Task: estimate the DFT (r2SCAN) result for WMoN$_2$ in Pmm2, orthorhombic (uniaxially strained by -1.5% along [100]).
Answer: lattice constant a 2.817 Å, lattice constant b 2.885 Å, lattice constant c 4.980 Å, density 12.63 g/cm³, mean distance to the nearest neighbour 2.169 Å and shortest distance from W to its first shell of neighbours 2.158 Å

Task: estimate the optB88-vdW result for La₂HgPbSi₂ in Imm2.
Answer: density of states within about 0.2 eV of the Fermi level 0.386 states/eV per atom

As measured, MnCo2Ge (Fm-3m) has a = 5.743 Å (Heusler).
Q: What does DFT (PBEsol) give for MnCo2Ge in Fm-3m?
A: The lattice constant a is 5.668 Å, the density is 8.954 g/cm³ and the mean distance to the nearest neighbour is 2.454 Å.

Task: estimate the MACE-MPA-0 (machine-learned potential) result for Hf$_5$C$_2$N$_3$ in C2/m, monoclinic (-4.5% biaxial strain in (001), no Poisson relaxation).
Answer: energy relative to the unstrained cell 122.4 meV/atom and mean in-plane stress, positive in tension -41.67 GPa

Q: What does GFN1-xTB (tight binding) give for W$_2$Mo$_2$S$_7$Se in Cm, monoclinic?
A: The calculated band gap is 1.33 eV.

Task: estimate the PET-OMAD-S (machine-learned potential) result for Si2N2O in Cmc21 (+2.4% biaxial strain in the (010) plane).
Answer: energy relative to the unstrained cell 13.79 meV/atom and mean in-plane stress, positive in tension 7.690 GPa

Q: What does MACE-MPA-0 (machine-learned potential) give for Cu$_4$CoPtNi$_2$ in P4/mmm, tetragonal?
A: The volume is 12.1 Å³/atom.

Q: What does DFT (PBEsol) give for AlGa$_2$SbAs$_2$ in P3m1, trigonal?
A: The volume is 24.7 Å³/atom.

When unstrained NaNO3 (R-3c) is measured, the static permittivity is 5.18 (static or low frequency).
Task: estimate the DFT (PBEsol) result for nitratine (NaNO3) in R-3c (+1.5% biaxial strain in the (0001) plane).
Answer: static dielectric constant 5.5

Task: estimate the DFT-LDA result for NaLiSi2 in Imm2 (remark: doubtful: it includes the strain energy of another functional's geometry).
Answer: formation energy 0.30 eV/atom

Task: estimate the LAK result for Sr$_2$HfTaO$_6$ in P4/mmm, tetragonal (remark: doubtful: it includes the strain energy of another functional's geometry).
Answer: formation energy -3.43 eV/atom

Task: estimate the DFT (PBEsol) result for ScNbSn$_4$ in F222, orthorhombic (+3% biaxial strain in (010), no Poisson relaxation).
Answer: mean distance to the nearest neighbour 2.986 Å, shortest distance from Sc to its first shell of neighbours 2.982 Å and longest distance from Sc to its first shell of neighbours 3.264 Å